{"compound": "Ti2Te2S", "space_group": "R-3m", "method": "r²SCAN+rVV10", "net magnetization [Bohr magnetons per atom]": 0.00}
{"compound": "Au2InSb", "space_group": "P-6m2", "method": "r2SCAN", "net magnetization [Bohr magnetons per atom]": 0.00}